First-principles data

We ran r2SCAN ΔSCF on r2SCAN+rVV10 geometries on a surface Hf atom (bonded to 6 O, and to O of the adsorbate; 0.9 Å below the adsorbate-free surface's top heavy atom; one of 3 alike) beside intact adsorbed Mo(CO)6 on bare monoclinic HfO2(-111) (coverage 0.76 per nm²) (remark: its lab check passed, but had no case like this; its calibration, in a metal, may not carry over; less sure for a transition metal in a compound) and found that its Hf 4f7/2 core-electron binding energy (CEBE) from the adsorbate-free substrate's vacuum level on a scale anchored to one measured line is 21.63 eV.